Q: What does PBE give for a Pb substitutional in α-Ga (+2.4% equibiaxial strain parallel to (100), Pb doping level 25%)?
A: The density of states within about 0.4 eV of the Fermi level is 0.371 states/eV per atom.

Q: What does PBE+D3(BJ) give for Ni at the Fe position in Fe2Sr3O5Br2 (I4/mmm, tetragonal) (site fraction 1/4) (remark: not the ground state; doubtful)?
A: The density of states within about 0.4 eV of the Fermi level is 0.291 states/eV per atom, the spin polarisation near the Fermi level is -8.62 %, the net spin moment of the cell is 11.21 μB and the largest spin moment on one atom is 3.254 μB.

Task: estimate the PBEsol result for Ge at the Al position (next to 8 Al and 4 Ga) in ordered Ga0.5Al0.5 (Pm, monoclinic) (site fraction 1/16) (remark: doubtful).
Answer: density of states within about 0.4 eV of the Fermi level 0.326 states/eV per atom

Q: What does r²SCAN give for MoAl5 intermetallic (R-3c, rhombohedral)?
A: The density of states within about 0.4 eV of the Fermi level is 0.237 states/eV per atom.

Task: estimate the LDA result for a neutral C vacancy (site 3 of 4) in Ta3Ti3C4N2 (P4mm, tetragonal) (48-atom simulation cell).
Answer: density of states within about 0.4 eV of the Fermi level 0.374 states/eV per atom

Q: What does PBEsol give for MgAl3 intermetallic (Cmmm, orthorhombic) (remark: doubtful)?
A: The density of states within about 0.4 eV of the Fermi level is 0.357 states/eV per atom.

Task: estimate the LAK result for Al at the Si position in MnP-type PtSi (doped with 12.5% aluminum).
Answer: density of states within about 0.4 eV of the Fermi level 0.205 states/eV per atom

Task: estimate the revTPSS result for a neutral In vacancy in InAl5 intermetallic (C2/m, monoclinic) (36-atom simulation cell).
Answer: density of states within about 0.4 eV of the Fermi level 0.425 states/eV per atom

Task: estimate the optB88-vdW result for W substituting for Ti (next to 6 N) in Ti2CN (R-3m) (25% W).
Answer: density of states within about 0.4 eV of the Fermi level 0.343 states/eV per atom

Q: What does r²SCAN give for scandium lanthanum nitride (Sc3LaN) (Pm-3m, cubic)?
A: The density of states within about 0.4 eV of the Fermi level is 1.056 states/eV per atom.

Q: What does WC give for lithium magnesium manganese oxide (LiMg2Mn3O8) (R3m, rhombohedral)?
A: The density of states within about 0.4 eV of the Fermi level is 0.224 states/eV per atom, the spin polarisation near the Fermi level is -82.83 % and the largest spin moment on one atom is 2.201 μB.

Task: estimate the LDA result for MoVS4 (P-6m2).
Answer: density of states within about 0.4 eV of the Fermi level 0.375 states/eV per atom, spin polarisation near the Fermi level -8.48 % and largest spin moment on one atom 0.403 μB

Q: What does AM05 give for Sr at the Ba position in barium nitride (Ba3N) (P63/mcm, hexagonal) (site fraction 1/18)?
A: The density of states within about 0.4 eV of the Fermi level is 0.861 states/eV per atom.

Task: estimate the LDA result for B at the N position (site 4 of 4) in ordered W0.125Mo0.875N (P-6m2, hexagonal) (doped with 12.5% boron) (remark: doubtful: the average over energy may be far from the value at the Fermi level itself, and can even change the other way).
Answer: density of states within about 0.4 eV of the Fermi level 0.364 states/eV per atom

Task: estimate the WC result for Ti at the Hf position in hafnium tantalum niobium carbide (HfTaNbC3) (P-3m1, trigonal) (site fraction 1/6).
Answer: density of states within about 0.4 eV of the Fermi level 0.282 states/eV per atom

Q: What does PBEsol give for a neutral Pt vacancy in Mo6PtAl intermetallic (Pm-3, cubic) (32-atom simulation cell)?
A: The density of states within about 0.4 eV of the Fermi level is 0.748 states/eV per atom.

Q: What does GFN1-xTB (tight binding) give for SnSi4C3Ge2 (R3m, rhombohedral)?
A: The density of states within about 0.4 eV of the Fermi level is 0.091 states/eV per atom.

Task: estimate the PBE+D3(BJ) result for a neutral Sb-on-In antisite defect in Ga2InAs2Sb (P3m1, trigonal) (24-atom simulation cell).
Answer: density of states within about 0.4 eV of the Fermi level 0.163 states/eV per atom

Q: What does PBE give for a neutral Fe-on-Ni antisite in Fe5CoPd2Ni2 (P2/m) (30-atom cell)?
A: The density of states within about 0.4 eV of the Fermi level is 0.881 states/eV per atom, the spin polarisation near the Fermi level is -58.78 %, the net spin moment of the cell is 54.28 μB and the largest spin moment on one atom is 2.829 μB.

Q: What does PBEsol give for a neutral Mo vacancy in TaMoN2 (P-3m1) (36-atom cell)?
A: The density of states within about 0.4 eV of the Fermi level is 0.331 states/eV per atom.

Q: What does PBE give for Sn at the Sb position in ordered InP0.5Sb0.5 (R-3m, rhombohedral) (doped with 25% tin)?
A: The density of states within about 0.4 eV of the Fermi level is 0.430 states/eV per atom.

Q: What does r2SCAN+rVV10 give for lithium gallium aluminum germanide (Li2Ga2AlGe) (P1, triclinic)?
A: The density of states within about 0.4 eV of the Fermi level is 0.245 states/eV per atom.

Task: estimate the MS2 result for NbWS2Se2 (Cm).
Answer: density of states within about 0.4 eV of the Fermi level 0.412 states/eV per atom

Q: What does PBE give for platinum palladium silicide (PtPdSi) (F-43m, cubic) (remark: doubtful)?
A: The density of states within about 0.4 eV of the Fermi level is 0.391 states/eV per atom.

Q: What does PBE give for C at the N position (site 2 of 2) in δ-MoN (P63mc, hexagonal) (site fraction 1/16)?
A: The density of states within about 0.4 eV of the Fermi level is 0.435 states/eV per atom.

Q: What does LDA give for Au substituting for Cu (next to 6 Al and 4 Co) in CoCuAl2 (Cmmm) (1 in 9) (remark: doubtful)?
A: The density of states within about 0.4 eV of the Fermi level is 0.599 states/eV per atom.

Task: estimate the PW91 result for hcp Cd.
Answer: density of states within about 0.4 eV of the Fermi level 0.270 states/eV per atom

Q: What does PBEsol give for Sb at the As position (next to 3 Hf and 3 Zr) in ordered Hf0.5Zr0.5As (P-6m2, hexagonal) (doped with 25% antimony)?
A: The density of states within about 0.4 eV of the Fermi level is 0.502 states/eV per atom.

Q: What does PBE give for titanium ruthenium iridium oxide (TiRuIr2O8) (Cmm2, orthorhombic)?
A: The density of states within about 0.4 eV of the Fermi level is 0.499 states/eV per atom.

Task: estimate the rev-vdW-DF2 result for rock-salt NbC (Fm-3m).
Answer: density of states within about 0.4 eV of the Fermi level 0.371 states/eV per atom

Q: What does r²SCAN give for hafnium titanium carbide (Hf2TiC3) (Cmmm, orthorhombic)?
A: The density of states within about 0.4 eV of the Fermi level is 0.128 states/eV per atom.

Q: What does r²SCAN give for a neutral Co vacancy in cobalt titanium fluoride (CoTiF6) (Fm-3m, cubic) (32-atom simulation cell) (remark: not the ground state)?
A: The density of states within about 0.4 eV of the Fermi level is 0.257 states/eV per atom, the spin polarisation near the Fermi level is -99.99 %, the net spin moment of the cell is 11 μB and the largest spin moment on one atom is 2.976 μB.